Calculated properties

[r²SCAN] CuI [F4̄3m], in shear on (111) along [-1-12], other stresses relaxed: shortest interatomic distance d(Cu–I) at the highest stress for pairs that were neighbours before straining = 2.58 angstrom, d_max(Cu–I) at peak stress over pairs that are neighbors at zero strain = 2.79 angstrom